Calculated properties

Formula	Symmetry	Method	Result
Ag2In	I4/mmm	r2SCAN	g(EF) 0.26 per eV per atom
NbScCa2O6	No. 12	r2SCAN	distance to the convex hull 23 meV per atom; E_coh per atom 6.57 eV atom⁻¹; mass per unit volume 4.23 g/cm^3
GaZnMg2	No. 123	r2SCAN	C_abs/V of a small sphere in water (400–700 nm) 10 μm²/μm³; C_abs/V of a small sphere in water (700–1350 nm) 0.84 μm²/μm³
α-V2Mn2O7	No. 2	r²SCAN+U	average electron effective mass 6.60 m0